Relaxed structures from a DFT study of Ni on Ga's site at the Ga core of the Lomer edge dislocation in GaAs (F-43m)

They can include metastable forms and reference structures, such as a clean host or a free molecule. Learned potentials proposed many of the starting structures, and made any amorphous part.

The defect in the dipole's cell (As280Ga279Ni, charge -1, net moment 2 μB), relaxed in r2SCAN:
560
Lattice="19.9079 -20.1493 -2.0116 19.9108 20.1493 1.9971 0 0 16.0337" pbc="T T T"
Ga 1.522 -0.778 -0.063
Ga 19.948 -18.019 -0.016
As 22.039 -16.572 -0.011
As 18.075 -16.52 -0.009
Ga 20.439 -12.258 -0.009
Ga 24.432 -12.29 -0.01
Ga 16.548 -12.151 -0.009
Ga 12.631 -11.98 -0.005
As 26.512 -10.886 -0.009
As 18.532 -10.759 -0.007
As 22.452 -10.817 -0.009
As 10.615 -10.673 -0.004
As 14.641 -10.684 -0.007
Ga 8.625 -6.669 -0.004
Ga 12.595 -6.674 -0.005
Ga 16.495 -6.566 -0.005
Ga 20.366 -6.478 -0.008
Ga 24.378 -6.47 -0.009
Ga 28.472 -6.377 -0.01
Ga 32.588 -6.376 -0.011
As 10.612 -5.361 -0.004
As 6.722 -5.216 -0.008
As 14.502 -5.225 -0.004
As 18.353 -5.038 -0.007
As 22.317 -5.029 -0.008
As 26.357 -4.975 -0.01
As 34.695 -4.975 -0.014
As 30.528 -4.853 -0.012
Ga 9.39 -1.234 -0.006
Ga 11.826 -1.236 -0.004
Ga 5.531 -0.82 -0.014
Ga 15.673 -0.82 -0.006
Ga 19.689 -0.742 -0.007
Ga 23.727 -0.698 -0.008
Ga 37.329 -0.707 -0.025
Ga 27.819 -0.621 -0.01
Ga 33.239 -0.621 -0.014
As 19.55 -19.409 1.997
Ga 22.256 -15.153 1.996
Ga 18.291 -15.105 1.997
As 20.328 -13.679 1.996
As 24.344 -13.742 1.995
As 16.478 -13.524 1.999
Ga 18.529 -9.365 1.998
Ga 22.454 -9.372 1.995
Ga 26.502 -9.396 1.994
Ga 10.612 -9.329 2
Ga 14.627 -9.338 1.999
As 8.604 -8.012 2.001
As 12.625 -8.019 1.999
As 16.577 -7.936 1.999
As 20.469 -7.903 1.997
As 24.463 -7.931 1.995
As 28.513 -7.875 1.994
Ga 10.611 -4.027 2
Ga 6.836 -3.857 1.999
Ga 14.383 -3.862 2
Ga 18.157 -3.625 1.997
Ga 22.129 -3.597 1.996
Ga 26.222 -3.519 1.994
Ga 34.837 -3.521 1.991
Ga 30.534 -3.36 1.993
As 8.787 -2.51 1.999
As 12.436 -2.511 2
As 5.111 -2.211 1.998
As 16.108 -2.213 1.998
As 20.047 -2.149 1.997
As 24.057 -2.118 1.996
As 36.993 -2.12 1.987
As 28.224 -2.023 1.994
As 32.831 -2.024 1.991
Ga 8.171 1.906 1.998
Ga 13.044 1.912 1.998
Ga 4.042 2.082 1.988
Ga 17.177 2.099 1.997
Ga 21.191 2.146 1.997
Ga 25.128 2.206 1.996
Ga 35.924 2.2 1.987
Ga 28.792 2.681 1.994
Ga 32.259 2.681 1.992
As 10.615 3.107 2
As 6.233 3.466 1.999
As 14.991 3.466 1.999
As 19.097 3.584 1.998
As 23.067 3.637 1.997
As 26.769 3.933 1.995
As 34.283 3.929 1.992
As 30.525 4.278 1.994
Ga 8.605 7.719 2.003
Ga 12.637 7.72 2.001
Ga 16.712 7.866 1.999
Ga 20.703 7.902 1.997
Ga 24.596 8.01 1.995
Ga 28.51 8.173 1.994
As 10.62 9.246 2.002
As 14.632 9.266 2
As 18.689 9.337 1.998
As 22.61 9.398 1.996
As 26.502 9.474 1.995
Ga 24.632 13.603 1.987
Ga 16.767 13.68 2
Ga 20.77 13.68 1.997
As 18.817 15.12 1.995
As 22.773 15.13 1.981
Ga 19.949 -18.019 4.009
As 22.039 -16.571 4.003
As 18.075 -16.52 4.003
Ga 20.439 -12.258 4.002
Ga 24.431 -12.29 4
Ga 16.547 -12.151 4.007
Ga 12.63 -11.979 4.005
As 26.512 -10.886 3.998
As 18.532 -10.759 4.003
As 22.452 -10.817 4
As 10.614 -10.672 4.005
As 14.64 -10.683 4.005
Ga 8.628 -6.67 4.006
Ga 12.595 -6.675 4.003
Ga 16.495 -6.565 4.003
Ga 20.366 -6.478 4.001
Ga 24.378 -6.47 3.999
Ga 28.471 -6.378 3.998
Ga 32.587 -6.377 3.997
As 10.613 -5.361 4.004
As 6.723 -5.218 4.005
As 14.502 -5.224 4.004
As 18.353 -5.038 4.001
As 22.317 -5.029 4
As 26.357 -4.976 3.998
As 34.695 -4.975 3.996
As 30.528 -4.854 3.997
Ga 9.391 -1.236 4.004
Ga 11.827 -1.237 4.005
Ga 1.533 -0.752 4.008
Ga 5.539 -0.827 4.007
Ga 15.673 -0.821 4.002
Ga 19.689 -0.742 4.001
Ga 23.727 -0.699 4
Ga 37.324 -0.706 3.995
Ga 27.819 -0.621 3.999
Ga 33.236 -0.622 3.997
As 7.741 0.528 4.006
As 13.478 0.531 4.003
As 3.668 0.694 4.008
As 17.552 0.694 4.001
As 21.584 0.745 4.001
As 25.621 0.817 4
As 35.43 0.814 3.994
As 29.282 1.344 3.998
As 31.77 1.343 3.997
Ga 10.617 4.632 4.005
Ga 6.399 4.902 4.006
Ga 14.831 4.91 4.003
Ga 18.884 5.009 4.002
Ga 22.85 5.055 4.001
Ga 26.679 5.307 3.999
Ga 34.373 5.302 3.996
Ga 30.525 5.579 3.998
As 8.58 6.212 4.005
As 12.652 6.213 4.004
As 16.795 6.411 4.003
As 20.813 6.477 4.002
As 24.665 6.632 4
As 28.515 6.839 4
As 32.536 6.836 3.997
Ga 10.622 10.75 4.005
Ga 14.645 10.756 4.005
Ga 18.689 10.784 4.002
Ga 22.611 10.794 4
Ga 26.509 10.825 3.997
As 16.677 12.219 4.004
As 24.559 12.228 3.994
As 12.633 12.275 4.004
As 20.67 12.251 4
Ga 19.014 16.549 3.998
Ga 22.971 16.525 3.996
As 21.086 18.004 3.985
As 19.553 -19.413 6.014
Ga 22.258 -15.155 6.014
Ga 18.299 -15.117 6.017
As 20.33 -13.681 6.007
As 24.347 -13.741 6.004
As 16.484 -13.532 6.011
Ga 18.529 -9.364 6.007
Ga 22.454 -9.371 6.004
Ga 26.502 -9.396 6.003
Ga 10.612 -9.328 6.01
Ga 14.625 -9.335 6.008
As 8.603 -8.012 6.011
As 12.623 -8.016 6.008
As 16.577 -7.935 6.007
As 20.47 -7.902 6.005
As 24.464 -7.931 6.003
As 28.513 -7.875 6.002
Ga 10.612 -4.028 6.009
Ga 6.836 -3.857 6.012
Ga 14.383 -3.862 6.008
Ga 18.157 -3.625 6.006
Ga 22.129 -3.597 6.004
Ga 26.222 -3.52 6.003
Ga 34.837 -3.521 6.002
Ga 30.534 -3.36 6.002
As 8.788 -2.511 6.009
As 12.436 -2.511 6.009
As 5.111 -2.211 6.016
As 16.108 -2.213 6.006
As 20.047 -2.149 6.006
As 24.058 -2.118 6.004
As 36.992 -2.12 6.002
As 28.224 -2.023 6.003
As 32.831 -2.024 6.002
Ga 8.171 1.905 6.014
Ga 13.044 1.912 6.008
Ga 4.042 2.081 6.028
Ga 17.177 2.099 6.006
Ga 21.191 2.146 6.005
Ga 25.128 2.206 6.005
Ga 35.924 2.199 6.002
Ga 28.792 2.681 6.003
Ga 32.26 2.68 6.002
As 10.615 3.106 6.009
As 6.233 3.465 6.013
As 14.991 3.466 6.007
As 19.097 3.584 6.006
As 23.068 3.637 6.005
As 26.77 3.933 6.003
As 34.283 3.929 6.001
As 30.526 4.278 6.002
Ga 8.605 7.719 6.007
Ga 12.636 7.719 6.008
Ga 16.712 7.866 6.007
Ga 20.703 7.902 6.006
Ga 24.596 8.011 6.004
Ga 28.507 8.177 6.003
As 10.62 9.245 6.007
As 14.631 9.264 6.008
As 18.689 9.337 6.007
As 22.611 9.399 6.004
As 26.5 9.479 6.004
Ga 24.639 13.591 6.004
Ga 16.768 13.68 6.008
Ga 20.772 13.675 6.006
As 18.822 15.122 6.006
As 22.781 15.116 6.005
As 22.05 -16.58 8.011
As 18.094 -16.542 8.021
Ga 20.44 -12.258 8.011
Ga 24.434 -12.29 8.009
Ga 16.547 -12.148 8.012
Ga 12.63 -11.979 8.012
As 26.513 -10.885 8.007
As 18.533 -10.758 8.011
As 22.454 -10.817 8.008
As 10.615 -10.673 8.013
As 14.64 -10.682 8.011
Ga 8.626 -6.669 8.016
Ga 12.594 -6.673 8.012
Ga 16.495 -6.565 8.011
Ga 20.366 -6.478 8.009
Ga 24.378 -6.47 8.007
Ga 28.472 -6.377 8.006
Ga 32.588 -6.377 8.005
As 10.612 -5.36 8.014
As 6.722 -5.216 8.018
As 14.502 -5.224 8.012
As 18.353 -5.038 8.01
As 22.317 -5.029 8.009
As 26.357 -4.976 8.007
As 34.695 -4.975 8.007
As 30.528 -4.854 8.007
Ga 9.391 -1.234 8.015
Ga 11.826 -1.236 8.014
Ga 5.531 -0.82 8.028
Ga 15.673 -0.82 8.011
Ga 19.689 -0.742 8.01
Ga 23.727 -0.699 8.009
Ga 37.328 -0.707 8.015
Ga 27.819 -0.621 8.007
Ga 33.239 -0.621 8.007
As 7.741 0.53 8.019
As 13.478 0.53 8.012
As 3.66 0.698 8.043
As 17.552 0.694 8.01
As 21.584 0.744 8.009
As 25.621 0.817 8.009
As 35.432 0.813 8.006
As 29.282 1.344 8.007
As 31.771 1.342 8.006
Ga 10.622 4.635 8.012
Ga 6.411 4.914 8.013
Ga 14.832 4.91 8.011
Ga 18.885 5.009 8.01
Ga 22.851 5.055 8.009
Ga 26.68 5.307 8.007
Ga 34.375 5.301 8.007
Ga 30.527 5.578 8.006
As 8.589 6.219 8.011
As 12.655 6.215 8.012
As 16.796 6.412 8.011
As 20.814 6.477 8.01
As 24.665 6.632 8.008
As 28.516 6.839 8.006
As 32.538 6.835 8.006
Ga 10.621 10.749 8.012
Ga 14.645 10.755 8.011
Ga 18.689 10.784 8.011
Ga 22.611 10.794 8.009
Ga 26.509 10.825 8.01
As 16.677 12.219 8.011
As 24.559 12.228 8.014
As 12.633 12.275 8.012
As 20.67 12.251 8.011
Ga 19.014 16.549 8.015
Ga 22.971 16.526 8.014
As 21.086 18.004 8.025
Ga 19.967 -18.057 8.054
Ga 1.522 -0.779 8.081
As 19.669 -19.536 10.014
Ga 22.258 -15.158 10.013
Ga 18.294 -15.11 10.013
As 20.331 -13.681 10.013
As 24.348 -13.742 10.012
As 16.481 -13.527 10.015
Ga 18.53 -9.364 10.015
Ga 22.455 -9.371 10.012
Ga 26.503 -9.395 10.011
Ga 10.613 -9.329 10.018
Ga 14.626 -9.335 10.016
As 8.604 -8.014 10.019
As 12.624 -8.017 10.017
As 16.578 -7.935 10.015
As 20.47 -7.902 10.014
As 24.464 -7.931 10.012
As 28.513 -7.875 10.011
Ga 10.608 -4.026 10.018
Ga 14.383 -3.863 10.016
Ga 6.828 -3.849 10.022
Ga 18.157 -3.625 10.014
Ga 22.129 -3.597 10.013
Ga 26.222 -3.519 10.011
Ga 34.844 -3.515 10.01
Ga 30.536 -3.357 10.011
As 8.785 -2.508 10.019
As 12.436 -2.513 10.017
As 5.103 -2.206 10.032
As 16.108 -2.213 10.015
As 20.047 -2.149 10.014
As 24.057 -2.118 10.013
As 36.997 -2.125 10.017
As 28.223 -2.023 10.012
As 32.832 -2.025 10.01
Ga 8.186 1.914 10.021
Ga 13.047 1.914 10.016
Ga 17.179 2.099 10.014
Ga 21.191 2.146 10.013
Ga 25.129 2.206 10.013
Ga 35.931 2.198 10.015
Ga 28.794 2.682 10.012
Ga 32.263 2.679 10.011
As 10.624 3.111 10.016
As 6.26 3.484 10.015
As 14.994 3.467 10.016
As 19.098 3.584 10.014
As 23.068 3.637 10.014
As 26.771 3.933 10.012
As 34.288 3.927 10.01
As 30.528 4.277 10.01
Ga 8.607 7.721 10.017
Ga 12.638 7.72 10.016
Ga 16.712 7.867 10.015
Ga 20.703 7.902 10.014
Ga 24.596 8.01 10.012
Ga 28.51 8.173 10.011
As 10.621 9.246 10.017
As 14.633 9.266 10.016
As 18.689 9.337 10.015
As 22.61 9.398 10.013
As 26.502 9.474 10.012
Ga 24.632 13.603 10.021
Ga 16.767 13.681 10.015
Ga 20.77 13.68 10.014
As 18.817 15.12 10.018
As 22.773 15.129 10.028
Ga 4.084 2.1 10.056
Ga 19.966 -18.055 11.974
As 22.05 -16.58 12.014
As 18.093 -16.541 12.006
Ga 20.44 -12.258 12.016
Ga 24.434 -12.29 12.015
Ga 16.547 -12.148 12.019
Ga 12.63 -11.979 12.02
As 26.513 -10.885 12.016
As 18.533 -10.758 12.019
As 22.454 -10.817 12.016
As 10.615 -10.673 12.022
As 14.64 -10.682 12.02
Ga 8.627 -6.669 12.022
Ga 12.595 -6.673 12.021
Ga 16.495 -6.565 12.02
Ga 20.366 -6.478 12.017
Ga 24.379 -6.47 12.016
Ga 28.473 -6.376 12.015
Ga 32.591 -6.374 12.014
As 10.612 -5.361 12.021
As 6.723 -5.219 12.022
As 14.502 -5.224 12.021
As 18.353 -5.038 12.018
As 22.317 -5.029 12.017
As 26.357 -4.975 12.015
As 34.697 -4.974 12.014
As 30.528 -4.853 12.014
Ga 9.396 -1.23 12.021
Ga 11.83 -1.238 12.022
Ga 5.521 -0.779 12.023
Ga 15.673 -0.82 12.019
Ni 1.649 -0.735 12.027
Ga 19.689 -0.742 12.018
Ga 23.727 -0.698 12.017
Ga 37.378 -0.687 12.012
Ga 27.819 -0.62 12.015
Ga 33.247 -0.62 12.013
As 7.755 0.538 12.023
As 13.479 0.531 12.02
As 3.642 0.716 12.024
As 17.553 0.695 12.018
As 21.585 0.745 12.018
As 25.621 0.817 12.017
As 35.448 0.801 12.011
As 29.283 1.343 12.015
As 31.774 1.339 12.014
Ga 10.624 4.636 12.021
Ga 6.415 4.916 12.023
Ga 14.834 4.911 12.02
Ga 18.885 5.009 12.019
Ga 22.851 5.055 12.018
Ga 26.68 5.307 12.016
Ga 34.374 5.301 12.013
Ga 30.527 5.578 12.014
As 8.592 6.221 12.022
As 12.657 6.216 12.021
As 16.797 6.412 12.02
As 20.814 6.477 12.018
As 24.665 6.632 12.016
As 28.517 6.838 12.015
As 32.538 6.835 12.013
Ga 10.622 10.75 12.022
Ga 14.646 10.757 12.02
Ga 18.689 10.786 12.019
Ga 22.609 10.795 12.017
Ga 26.511 10.821 12.016
As 16.678 12.22 12.021
As 24.561 12.222 12.018
As 12.633 12.276 12.022
As 20.669 12.253 12.019
Ga 19.04 16.564 12.015
Ga 22.93 16.568 12.035
As 21.049 18.052 12.138
As 19.553 -19.413 14.013
Ga 22.258 -15.155 14.012
Ga 18.299 -15.117 14.011
As 20.33 -13.681 14.019
As 24.347 -13.741 14.02
As 16.484 -13.532 14.019
Ga 18.529 -9.364 14.022
Ga 22.454 -9.371 14.02
Ga 26.503 -9.396 14.02
Ga 10.613 -9.329 14.026
Ga 14.626 -9.335 14.024
As 8.604 -8.014 14.026
As 12.624 -8.017 14.025
As 16.578 -7.935 14.024
As 20.47 -7.902 14.022
As 24.464 -7.931 14.02
As 28.513 -7.875 14.019
Ga 10.608 -4.027 14.025
Ga 14.383 -3.863 14.026
Ga 6.827 -3.849 14.022
Ga 18.157 -3.625 14.022
Ga 22.129 -3.597 14.021
Ga 26.222 -3.519 14.019
Ga 34.844 -3.515 14.017
Ga 30.535 -3.357 14.018
As 8.784 -2.509 14.023
As 12.436 -2.513 14.027
As 5.102 -2.206 14.015
As 16.107 -2.213 14.023
As 20.046 -2.149 14.022
As 24.057 -2.118 14.021
As 36.997 -2.125 14.007
As 28.223 -2.023 14.019
As 32.832 -2.024 14.016
Ga 8.186 1.914 14.024
Ga 13.047 1.914 14.024
Ga 4.083 2.1 13.993
Ga 17.179 2.099 14.022
Ga 21.191 2.146 14.022
Ga 25.129 2.206 14.021
Ga 35.931 2.197 14.007
Ga 28.794 2.682 14.018
Ga 32.263 2.679 14.016
As 10.624 3.111 14.027
As 6.259 3.483 14.03
As 14.994 3.467 14.024
As 19.098 3.584 14.023
As 23.068 3.637 14.022
As 26.771 3.933 14.02
As 34.288 3.927 14.016
As 30.529 4.276 14.018
Ga 8.607 7.721 14.028
Ga 12.638 7.721 14.026
Ga 16.713 7.867 14.024
Ga 20.703 7.903 14.022
Ga 24.595 8.011 14.021
Ga 28.509 8.173 14.02
As 10.621 9.247 14.027
As 14.633 9.267 14.025
As 18.689 9.338 14.024
As 22.61 9.398 14.021
As 26.502 9.474 14.02
Ga 24.635 13.596 14.021
Ga 16.773 13.685 14.025
Ga 20.768 13.685 14.022
As 18.817 15.127 14.023
As 22.78 15.116 14.021
As 21.047 18.051 15.907
As 7.741 0.531 16.026
As 13.478 0.53 16.028
As 3.661 0.698 16.007
As 17.552 0.695 16.027
As 21.584 0.745 16.026
As 25.621 0.817 16.026
As 35.432 0.813 16.016
As 29.282 1.344 16.023
As 31.771 1.342 16.022
Ga 10.622 4.635 16.031
Ga 6.411 4.914 16.033
Ga 14.833 4.911 16.028
Ga 18.885 5.009 16.027
Ga 22.851 5.055 16.026
Ga 26.68 5.307 16.024
Ga 34.375 5.301 16.019
Ga 30.527 5.577 16.022
As 8.589 6.219 16.034
As 12.655 6.216 16.03
As 16.796 6.412 16.028
As 20.814 6.477 16.027
As 24.665 6.632 16.025
As 28.517 6.838 16.024
As 32.538 6.835 16.021
Ga 10.622 10.75 16.031
Ga 14.646 10.757 16.03
Ga 18.689 10.786 16.028
Ga 22.609 10.795 16.025
Ga 26.511 10.821 16.025
As 16.678 12.22 16.028
As 24.561 12.221 16.023
As 12.633 12.276 16.03
As 20.669 12.253 16.025
Ga 19.039 16.563 16.031
Ga 22.929 16.568 16.006
